Computed values

Calculations on Hf₃Mn₅Zn₂ [No. 38] with GGA-PBEsol (remark: doubtful) yield a net moment of 0.13 μB per atom.
With SOGGA, we obtain for Sr₂MnNbO₆ [No. 87] (remark: doubtful: it relaxed to a cell whose proportions differ from the given one's by over 8%) a net moment of 0.20 μB per atom.
With r2SCAN+D3(BJ), we obtain for TaTiVHfS₈ [No. 10] a net moment of 0.16 μB per atom.
Calculations on KMnVF₆ [No. 149] ((0001) plane strained biaxially by -3%) with HLE16 yield a net moment of 0.78 μB per atom.